According to r2SCAN + SOC + Boltzmann transport with a constant mean free path, Li2AgSn [Fm-3m] (r2SCAN structure) (remark: the same calculation in r2SCAN missed its lab check; the lattice has imaginary phonons at 295 K in one or more functionals) has a Hall carrier density at 295 K from the absolute value of the average Hall coefficient of 8.53 ×10²² cm⁻³ and a ratio of Hall mobility to mean free path (in nm) at 295 K of 0.687 cm2/V·s.